r²SCAN+rVV10 gives hexagonal Ni3N(10-11)/cubic PbS(110) (remark: this method failed a lab check: work of separation) an interfacial work of separation of 2.19 J m-2.

r²SCAN+rVV10 predicts that P63/mmc Re(0001) on R-3 BiI3(0001) (remark: this method failed a lab check: work of separation) has an interfacial work of separation of 0.941 J m-2.

r²SCAN+rVV10 predicts that Fm-3m PrH2(111) on Pnma PtSi(011) has an interfacial work of separation of 2.09 J m-2, a shortest film–substrate distance of 1.67 Å and a contact potential difference Φ(PrH2) − Φ(PtSi) of -2.10 eV.

r²SCAN+rVV10 gives cubic SrO(100)/tetragonal ZrO2(001) an interfacial work of separation of 0.973 J m-2, a shortest film–substrate distance of 2.55 Å and an interface dipole of -2.11 eV.